{"formula": "MnV4O5", "sg": "Immm", "xc": "r2SCAN+U", "formation energy per atom [eV atom⁻¹]": -2.09}
{"formula": "PtNa3H5", "sg": "Imm2, No. 44", "xc": "r²SCAN", "net magnetic moment μ [μB per atom]": 0.00}
{"formula": "rubidium niobate", "sg": "I4/m, No. 87", "xc": "r²SCAN", "density [g/cm3]": 2.80, "energy relative to competing phases [meV/atom]": 190, "cohesion energy [eV atom⁻¹]": 5.68}
{"formula": "Li6Mn5O12", "sg": "P-31m", "xc": "r2SCAN+U", "remark": "the magnetic order is undecided", "net magnetic moment μ [μB per atom]": 0.22}
{"formula": "ordered Sn0.5Ge0.5Se", "sg": "Pmc2_1, No. 26", "xc": "r2SCAN+rVV10", "net magnetic moment μ [μB per atom]": 0.00}
{"formula": "MoFe2Na2O5", "sg": "P2_1, No. 4", "xc": "r2SCAN+U", "largest atom-resolved magnetic moment [μ_B]": 3.91, "magnetic polarization J [T]": 0.00, "E(lowest non-FM order) − E(FM) [meV per magnetic atom]": -87}
{"formula": "Ruddlesden–Popper Sn2Ba3O7", "xc": "r²SCAN", "V/N [Å^3/atom]": 15.5}
{"formula": "PdMgLa5Si3", "sg": "Imm2, No. 44", "xc": "r²SCAN", "formation energy per atom [eV atom⁻¹]": -0.67}
{"formula": "LiCd2InTe4", "sg": "I-42m", "xc": "HSE", "calculated band gap Eg [eV]": 1.93}
{"formula": "Ir5Sc2B3", "sg": "P4/mbm, No. 127", "xc": "r²SCAN", "formation energy per atom [eV atom⁻¹]": -0.72}
{"formula": "cesium strontium bromide", "sg": "P4/mbm, No. 127", "xc": "HSE", "calculated band gap Eg [eV]": 5.66}
{"formula": "MnYbSi", "sg": "Pnma, No. 62", "xc": "r²SCAN", "net magnetic moment μ [μB per atom]": 0.00}
{"formula": "CuHAsO4", "sg": "Pc", "xc": "r²SCAN", "net magnetic moment μ [μB per atom]": 0.00}
{"formula": "NaBF4", "sg": "P6222", "xc": "r²SCAN", "formation energy per atom [eV atom⁻¹]": -3.17, "measured": "NaBF4 (Cmcm): formation enthalpy -1844.7 kJ/mol (298 K)"}
{"formula": "Y6Se11", "sg": "C222, No. 21", "xc": "r²SCAN", "density [g/cm3]": 5.77, "energy relative to competing phases [meV/atom]": 22, "cohesion energy [eV atom⁻¹]": 5.01, "density of states at the Fermi energy [per eV per atom]": 0.05}
{"formula": "Ni4CoBaAs3", "sg": "Cmcm, No. 63", "xc": "r²SCAN", "calculated band gap Eg [eV]": 0.00}
{"formula": "PtMo8Ti", "sg": "P4mm, No. 99", "xc": "GGA-PBE", "V/N [Å^3/atom]": 15.8}
{"formula": "ordered Cd0.5Zn0.5S", "sg": "I-42d, No. 122", "xc": "HSE06 with spin-orbit coupling", "minimum direct gap minus fundamental gap from HSE06 with spin-orbit coupling [eV]": 0.00, "HSE06 band gap reduction due to spin-orbit coupling [eV]": 0.02}
{"formula": "cesium titanium trichloride", "sg": "Cmcm, No. 63", "xc": "r2SCAN+rVV10", "formation energy per atom [eV atom⁻¹]": -2.15, "measured": "CsTiCl3 (P63/mmc): formation enthalpy -245.7 kcal/mol"}
{"formula": "Sn2Pt3Ti3Ge", "sg": "P3m1, No. 156", "xc": "r²SCAN", "calculated band gap Eg [eV]": 0.98}
{"formula": "Cr5Li13O18", "sg": "P-1, No. 2", "xc": "r2SCAN+U+rVV10", "net magnetic moment μ [μB per atom]": 0.19}
{"formula": "Mn2Se3", "sg": "P-6m2, No. 187", "xc": "r²SCAN", "net magnetic moment μ [μB per atom]": 1.60}
{"formula": "Cu2Na4S3", "sg": "C2/m, No. 12", "xc": "HSE", "calculated band gap Eg [eV]": 2.81}
{"formula": "AgSbTeO6", "sg": "P312", "xc": "r²SCAN", "V/N [Å^3/atom]": 13.8}